Computed values

ωB97X-D3(BJ) predicts that the SnCl4 + SiH2I2 → SnCl3I + SiH2ClI ligand-exchange transition state in the gas phase (singlet path) has an incipient Si–Cl bond distance of 2.29 Å and a MBO(Si···Cl) for the bond being formed of 0.72. RPBE on r²SCAN geometries gives Hf substituting for Ru at the (112) antiphase boundary in RuAl (ruthenium aluminide) (Pm-3m) (with a shift of 1/2[11-1], after sliding sideways from the ideal structure) (remark: not checked against measurements) a segregation energy at the site closest to the fault plane (negative = bound) of -0.764 eV. LAK on r²SCAN geometries predicts that an O atom (bonded to 1 In and 2 Ga at 1.83 to 2.09 Å) in In-Ga-O in the amorphous phase (In:Ga at. ratio 1:1) (defect-free, quenched sample 3) (remark: such values missed their lab check; a learned potential made the glass) has an oxygen-17 quadrupolar coupling C_Q of 5.36 MHz. r²SCAN+rVV10 predicts that tetrakis(dimethylamido)hafnium adsorbed on a full inhibitor layer of trichloro(propyl)silane (bound by Si(nPr)Cl3 + H* → SiC3H7Cl2* + HCl; 2.5 per nm²) on a-HfO2 (6.7 OH/nm²) (1.19 nm² cell) (remark: one patch of a glass that a learned potential made) has a nearest-neighbor distance from the molecule's N to inhibitor H of 2.42 Å, a Hf height of the precursor above the pristine layer's top heavy atom of 0.7 Å and a Bader net charge of the adsorbate of 0.02 e. r²SCAN molecular dynamics predicts that the recoil ejection of Br from the surface of Si(100)-(2×1), with one H on each dimer atom, then modified (H replaced by Br: 5.1 per nm²) (kick along the outward normal to the Br atom, which has 1 Br-Si bond to the surface and is outermost, 1.18 nm² cell at 0 K, one trajectory after a recoil of 4.909 eV) has a normal kinetic energy of the Br atom at 16.19 fs of 4.03 eV, a normal kinetic energy of the Br atom at 33.79 fs of 2.87 eV, a normal kinetic energy of the Br atom at 53.59 fs of 1.88 eV, a normal kinetic energy of the Br atom at 79.99 fs of 1.05 eV and a normal kinetic energy of the Br atom at 117.39 fs of 0.65 eV. PBE0-D3(BJ)//ωB97X-D3(BJ) predicts that the gas-phase dissociative electron attachment e⁻ + InMeCl → InMe + Cl⁻ (remark: not checked against measurements) has a thermochemical onset at 0 K of -0.68 eV. GGA-PBEsol predicts that P substituting for Sc at the Σ11 (113)[1-10] symmetric tilt grain boundary in L12 Al3Sc (0.9 solute atoms per nm²) (remark: not checked against measurements) has a segregation energy relative to the equivalent site in bulk Al3Sc (negative if bound), most stable site of -1.35 eV. r²SCAN+rVV10//rev-vdW-DF2 predicts that the reaction Al(CH3CH(CH2)CH3)(CH3CH(CH3)O)* → Al(CH3CH(CH3)O)* + CH3CH(CH2)CH3* on Al-terminated γ-TiAl(110) (remark: the same calculation in rev-vdW-DF2 missed its lab check; the slab's lower magnetic state isn't used) has an intrinsic activation energy of the surface step, from the adsorbed reactant of 1.01 eV. HSE gives wurtzite ZnO with Mg on 8.33% of the cation sites (stress-free, one quasi-random Zn44Mg4O48 cell, single domain) (remark: not checked against measurements) a C11 of 212 GPa, a C12 of 119 GPa, a C13 of 104 GPa, a C33 of 214 GPa and a C44 of 44 GPa. r²SCAN+rVV10 predicts that Zn-doped wurtzite Al0.67Sc0.33N with 12.5% cation substitution and compensating N vacancies on 4.17% of N sites (stress-free, one quasi-random Al26Sc16Zn6N46 cell) (remark: this method missed its lab check) has a thickness coupling coefficient kt² of 21.1 %. r²SCAN gives a Zn atom (neighbours O at 1.89, 1.90 and 1.90 Å; nearest metal Zn at 3.06 Å; 2.28 Å from the defect) at an O vacancy (charge +2; the missing O was bonded to 2 In and 2 Zn; nearest metals Zn at 2.3 Å, In at 2.6 Å, Zn at 2.8 Å, In at 2.8 Å and Ga at 3.1 Å) in amorphous mixed oxide of indium, gallium and zinc in the atomic proportions 5:1:3 (remark: such values missed their lab check; a learned potential made the glass; includes a lasting rearrangement of the glass) a C_Q(⁶⁷Zn) of 54.9 MHz and an asymmetry ηQ of the quadrupole coupling tensor of 0.23. B2GP-PLYP-D3(BJ)//ωB97X-D3(BJ) gives the gas-phase ion-pair formation e⁻ + MgH(vinyl) → Mg(vinyl)⁺ + H⁻ + e⁻ (remark: not checked against measurements) a thermochemical onset at 0 K of 9.04 eV. HSE predicts that the arsenic-fluorine pair (As_Si–F_O) in quartz (silica) (P3221) (charge +1, spin 1/2, about C1 symmetry, nucleus: O with 1 Si at 1.66 Å and 1 As at 1.69 Å, 1.69 Å from the atom with the most spin) (remark: this charge is never the stable one) has a l = 1 component of the spin population in the atom's PAW sphere of 0.121 electrons. CCSD(T)//ωB97X-D3(BJ) gives the gas-phase dissociative ionization e⁻ + ZnMeF → ZnF + CH3⁺ + 2 e⁻ (remark: not checked against measurements) a thermochemical onset at 0 K of 13.15 eV. ωB97X-D3(BJ) gives gaseous SbHBr⁺ (singlet, cation of: bromohydridoantimony) a net atomic charge of antimony in the Hirshfeld scheme of 0.85 e, a net atomic charge of hydrogen in the Hirshfeld scheme of 0.01 e and a net atomic charge of bromine in the Hirshfeld scheme of 0.14 e. BEEF-vdW on rescaled rev-vdW-DF2 geometries gives boron interstitial in the subsurface region of Al(111) (2.0 B atoms/nm², most stable site 2.15 to 4.3 Å deep) (remark: the same calculation in rev-vdW-DF2 missed its lab check on pure metals; reference state: a whole plane shifted sideways, so it may depend on the slab's size) an E − E(B on surface) of -0.22 eV. optB88-vdW//rev-vdW-DF2 gives O* on EtCp-precovered Ru(10-15) (1.8 EtCp/nm²) (1.69 nm² cell) (remark: the same calculation in rev-vdW-DF2 missed its lab check on clean surfaces) a ΔE_form (ref. H2O(g) and H2(g)) of -1.00 eV. LAK on r²SCAN geometries gives an O atom (bonded to 2 In and 2 Zn; 2.81 Å from the defect) at an O vacancy holding one H (charge -1; as H on metal; the missing O was bonded to 3 In and 1 Ga; nearest metals Ga at 1.5 Å, Zn at 1.9 Å, Ga at 2.2 Å, Zn at 3.2 Å and Ga at 3.3 Å) in a-InGaZnO4 (remark: such values missed their lab check; a learned potential made the glass; metals trap two of the electrons, and in HSE06 such forms are almost never as stable as charge +1) an oxygen-17 quadrupolar coupling C_Q of 3.65 MHz. r²SCAN+rVV10 gives the reaction Hf(MeCp)2Me(OMe) → Hf(MeCp)2(OMe)* + Me* (Hf(MeCp)2Me(OMe) = methoxo(methyl)bis(methylcyclopentadienyl)hafnium) at a full inhibitor layer of 3-hexyne (bound by hexyne → C6H9* + ½ H2; 3.4 per nm²) on bare W(110) (1.48 nm² cell) a transition-state Hf–C distance (reacting atoms) of 3.35 Å and a transition-state C–W distance (reacting atoms) of 3.11 Å. r²SCAN + dilute-defect thermodynamics with r²SCAN vibrations predicts that a ruthenium-on-aluminum antisite defect in Ru2Al3 (I4/mmm) (site of multiplicity 4 and symmetry 4mm) (remark: not checked against measurements; uses lower magnetic states in which it wasn't relaxed) has a log10 of the equilibrium defect site fraction (per lattice site) at 400 °C, on-stoichiometry of -15.6, a base-10 logarithm of the equilibrium number of defects per lattice site at 400 °C in off-stoichiometric material with 0.2 at.% excess aluminum of -27.2 and a base-10 logarithm of the equilibrium number of defects per lattice site at 400 °C in off-stoichiometric material with 0.2 at.% excess ruthenium of -4.0. r²SCAN+rVV10 predicts that a free-standing (100) slab of polar orthorhombic (Pca21) ZrO2 with 6 cation layers (polar axis c, at +3% biaxial strain, bare) (remark: not checked against measurements; it may have no barrier to the lower form; only metastable; the k-mesh can miss a band edge) has an ionisation potential referenced to the higher of the two faces' vacuum levels of 7.33 eV, an ionization energy of the surface with the lower vacuum level of 7.18 eV, an electron affinity of the surface with the higher vacuum level of 3.42 eV, an electron affinity of the surface with the lower vacuum level of 3.27 eV and a calculated electronic band gap (counting any surface states) of 3.91 eV. RPBE + Boltzmann transport with electron-phonon scattering predicts that Heusler LuNi2Sn (Fm-3m) (remark: the same calculation in r2SCAN missed its lab check on Hall coefficients for a constant mean free path) has an ordinary low-field Hall coefficient RH at 295 K (negative for electrons) of 4.96 ×10⁻¹⁰ m³/C and a 295 K carrier Hall mobility (phonon scattering only) of 11 cm² V⁻¹ s⁻¹. RPBE//rev-vdW-DF2 gives an adlayer of atomic Cl on Al-terminated Al3Ta(110) (1.4 nm² cell) (remark: not checked against measurements; lies above a mixture of thinner and denser layers in rev-vdW-DF2) a mean reaction energy per adsorbate for forming the adlayer from Cl2(g), at 5.7 nm⁻² of -1.97 eV. transition-state theory on optB88-vdW//r²SCAN+rVV10 predicts that the reaction APTES → Si(OEt)2(C3H8N)* + OEt* (APTES = (3-aminopropyl)triethoxysilane) on TiN(100) (clean surface) (1.16 nm² cell, gas at 10 Pa) (remark: r2SCAN+rVV10 missed its lab check on sticking probabilities; crowded by its periodic images; the product can fall back, so it assumes a further step that takes 1 s; the product is barely a minimum) has a log10 of the net turnover frequency in s⁻¹ at 150 °C, neglecting competing reactions of -5.9, a log10 of the net turnover frequency in s⁻¹ at 250 °C, neglecting competing reactions of -4.3, a log10 of the net turnover frequency in s⁻¹ at 350 °C, neglecting competing reactions of -3.2 and a log10 of the net turnover frequency in s⁻¹ at 450 °C, neglecting competing reactions of -2.6. r²SCAN + one-dimensional multiphonon theory with HSE06 coupling gives an iron interstitial defect in zinc-blende SiGe (an ordered alloy, net spin 3 μB at charge +1 and 2 μB at charge 0) (remark: from an extrapolated curve; other routes probably dominate; such values missed their lab check badly, and real capture can be far faster) a direct NMP electron capture cross section, 300 K, charge state +1 of 8.4e-24 cm². optB88-vdW//rev-vdW-DF2 predicts that the reaction cyclo[C(CCH)CHCHCHCHCH]* → cyclo[C(CCH)CCHCHCHCH]* + H* on Mo(110) precovered with 10.7 O per nm² (1.12 nm² cell) (remark: the same calculation in rev-vdW-DF2 missed its lab check on clean surfaces' barriers; the layer has a lower arrangement that the search missed; the layer rearranges into a higher form than its reference, and a lower one may exist; any barrier to entering the layer is left out) has an apparent activation energy relative to the gas-phase reactant of -2.06 eV. rev-vdW-DF2 predicts that the TaN(10-11) surface reaction CH3NH2* → CH2NH2* + H* (ε phase, N-terminated slab) (remark: this method missed its lab check) has an intrinsic activation energy of the surface step, from the adsorbed reactant of 0.93 eV and an apparent activation energy relative to the gas-phase reactant of -0.95 eV. LDA on r²SCAN+rVV10 geometries gives the short-circuited W(110)/Pca2_1-Hf0.5Zr0.5O2(001)/W(110) heterostructure (8 cation planes thick, ordered alloy, bcc W strained to fit the film, single domain, polarization counted from cubic fluorite, with Si in place of all the outermost cations at its top interface, at the top electrode) (remark: the same calculation in r2SCAN+rVV10 missed its lab check; an interface reacted; includes any change in the interface's bonding) a change in electron Schottky barrier height on polarization reversal (P away from minus toward the electrode) of 0.46 eV. ωB97M-V/C-PCM//B3LYP-D4 gives the aqueous reaction of water with the GaN model cluster Ga(OH)2(H2O)-NH2 that breaks the Ga–N bond (3 further explicit waters, in pure water, hydrolysis) (remark: this method missed its lab check; the metal has fewer neighbors than in many solids, so may react far more easily than its film; the metal may hold too few waters; ωB97M-V's barriers on metals are below measured ones) an activation free energy at 25 °C (largest rise from the reactants or any earlier minimum) of 39.5 kJ/mol and a common logarithm of the transition-state theory (TST) rate per bond per second in pure water at 25 °C of 5.9. r²SCAN ΔSCF on HSE06 geometries predicts that the mean line of the regular Ge atoms inside the amorphous GeO2 in a stack of GeO2-covered Ge(111) (remark: one small model of the interface; includes this model's interface dipole) has a germanium 2p binding energy minus its average over the interior of the Ge layer of 2.21 eV. LAK ΔSCF on r²SCAN geometries gives an O atom (of a hydroxyl; neighbours Zn at 1.99 Å (which has 4 O), Zn at 2.13 Å (4 O), In at 2.29 Å (6 O); H at 0.989 Å; 0.99 Å from the defect) at interstitial H (charge +1; as a hydroxyl; nearest metals Zn at 2.5 Å, Zn at 2.5 Å, In at 2.7 Å, In at 2.9 Å and Zn at 3.1 Å) in amorphous In-Zn oxide (In:Zn = 1:2) (remark: a learned potential made the glass; includes a lasting rearrangement of the glass; without the cell's charged background, about 0.2 eV higher per unit of positive charge) an O 1s XPS binding energy shift vs. the mean over O atoms in the defect-free film of 2.00 eV. PBEsol ΔSCF on r²SCAN+rVV10 geometries predicts that a surface Si atom (bonded to 3 N, and to O of the adsorbate; 1.4 Å below the adsorbate-free surface's top heavy atom) beside reacted atomic O (turned into H2NO (with NH2 from the slab, on Si)) on β-Si3N4 (0001) with surface densities of 6.0 nm⁻² for NH2 and 6.0 nm⁻² for NH (coverage 0.67 per nm²) (remark: its lab check passed, but had no case like this; other products may be lower) has a BE(Si 2p3/2) relative to E_vac of the surface prior to adsorption (single-line experimental calibration) of 104.92 eV and a Si 2p3/2 chemical shift referenced to the substrate's own Si 2p3/2 line of 0.37 eV.